Simulation summary

crystal  case  functional  remark  result
reaction Al(N(CH3)2)2Cl* → Al(N(CH3)2)2* + Cl* on Al/Cu-terminated θ-CuAl2(101)  -  harmonic transition-state theory on optB88-vdW//rev-vdW-DF2  the same calculation in rev-vdW-DF2 missed its lab check on barriers  log10 of the forward rate constant in s⁻¹ at 200 °C 7.4; log10 of the forward rate constant in s⁻¹ at 300 °C 8.5; log10 of the forward rate constant in s⁻¹ at 400 °C 9.4; log10 of the reverse rate coefficient in s⁻¹ per surface site at 300 °C, for unit coverages of the reacting species 13.1; common logarithm of the reaction probability per molecule striking the surface from the gas at 300 °C 0.0
Si(100)-p(2×2) + 6.8 I/nm², adsorbed on the bare buckled-dimer surface  reaction 1/2 I2(g) → I(surface), 1.18 nm² supercell  (RPA+rSE)@PBEsol//r2SCAN+rVV10  r2SCAN+rVV10 missed its lab check on metals  ΔEr averaged over coverage from 0 to this value -1.89 eV
distorted form of the adsorbate-free c-TaN(100) surface  surface Ta atom (bonded to 5 N, and to C of the adsorbate; 0.5 Å below the adsorbate-free surface's top heavy atom) beside reacted CH3F (split into CH3 (on Ta) and F (on Ta)), 0.65 nm⁻² coverage  r2SCAN+rVV10  the thin slab distorts; the surface is metastable, as it has a lower form; other products may be lower  min. Ta-N bond distance 2.19 Å; largest bond length d(Ta–N) 2.39 Å; d(Ta–C_ads) 2.19 Å
the reaction Hf(CH3O)(MeCp)2(NH3)* → Hf(CH3O)(MeCp)2* + NH3* on Hf/N-terminated HfN(100)  -  harmonic transition-state theory on RPBE//rev-vdW-DF2  -  log10 of the forward rate constant in s⁻¹ at 200 °C 5.7; log10 of the forward rate constant in s⁻¹ at 300 °C 6.9; log10 of the forward rate constant in s⁻¹ at 400 °C 7.7; log10 of the reverse rate coefficient in s⁻¹ per surface site at 300 °C, for unit coverages of the reacting species -0.3
α-cristobalite SiO2(101) with a surface NH2 density of 4.9 nm⁻²  etch step (*O)SiF3 + HCl(g) → *OH + SiClF3(g) (HCl breaking the last Si-O back bond; once the site has reacted with 2 HF), cell area 1.63 nm²  HSE06-D3(BJ)//r2SCAN+rVV10  r2SCAN+rVV10 missed its lab check on barriers; a higher saddle may lie on the way; a proton is already shared or passed in the adsorbed state; the surface is metastable, as it has a lower form  E(TS) − E(adsorbed reactants) 1.85 eV
a-InGaZnO4  O atom (bonded to 2 Ga and 1 Zn; 3.28 Å from the defect) at interstitial H (charge -1; as H on metal; nearest metals Zn at 1.6 Å, In at 1.9 Å, Zn at 2.5 Å, Ga at 3.5 Å and Ga at 3.5 Å)  r²SCAN  such values missed their lab check; a learned potential made the glass; usually not the lowest form at this charge  ¹⁷O QCC (C_Q) 3.36 MHz; EFG asymmetry parameter η 0.29
SiH3N(CH3)2* dissociation to N(CH3)2* and SiH3* on the Si-terminated NbSi2(10-12) surface at a precoverage of 9.1 Cl nm⁻²  supercell area of 1.53 nm²  r2SCAN+rVV10//rev-vdW-DF2  the same calculation in rev-vdW-DF2 missed its lab check on clean surfaces' barriers; the layer has a lower arrangement that the search missed; the surface itself rearranges; the layer rearranges into a higher form than its reference, and a lower one may exist; the search may have missed a lower arrangement of the layer; may include a further rebuilding of the surface; it binds differently on the clean surface  ΔETS relative to the clean surface (gas-phase reference for both) 2.32 eV
otherwise bare GaSb(110)  reaction H* + H* → H2(g) (recombinative desorption) at two top atoms that face each other across a trough (Ga-H and Sb-H), 1.58 nm² supercell  rev-vdW-DF2//r2SCAN+rVV10  not checked against measurements  E_rxn to fully separated products -0.47 eV; reaction energy, final state = products on the surface before desorption -0.52 eV; energy needed to release the adsorbed product into the gas phase 0.05 eV
zinc-blende GaAs  Ga on the As site adjacent to Zn at the Ga position (Ga_{As}–Zn_{Ga}), charge 0, spin 1/2, about Cs symmetry, nucleus: Ga with 3 As at 2.42 to 2.47 Å and 1 Ga at 2.50 Å, 2.5 Å from the atom with the most spin, mean of 2 alike  HSE06  probably depends on the cell's size; the isotropic part lacks core polarization  A_iso(⁶⁹Ga) 173 MHz; axial hyperfine coupling constant b of ⁶⁹Ga (with A∥ = a + 2b) 42.7 MHz
dissociation of adsorbed CH3CH2OH into adsorbed CH2CH2OH and H on CH2CHCH2-precovered Rh(111) (3.0 CH2CHCH2 per nm²)  supercell area of 1.01 nm²  rev-vdW-DF2  not checked against measurements  reaction energy at infinite separation of the adsorbed species 0.21 eV
the reaction HCO* → CH* + O* on Al/Co-terminated CoAl(110) precovered with 3.3 Al(CH3) per nm²  0.91 nm² cell  optB88-vdW//rev-vdW-DF2  the same calculation in rev-vdW-DF2 missed its lab check on clean surfaces' barriers; the program warned about an electronic state  energy barrier for the surface reaction from the adsorbed initial state 0.49 eV; activation energy of the reverse reaction from the separately adsorbed products 1.32 eV; ΔETS relative to the clean surface (gas-phase reference for both) 0.02 eV
amorphous Ga-Zn-O with Ga:Zn = 1:1  O atom (bonded to 4 Zn at 1.94 to 2.01 Å), quenched, defect-free, sample ID 4  LAK on r2SCAN geometries  such values missed their lab check; a learned potential made the glass  ¹⁷O QCC (C_Q) 2.59 MHz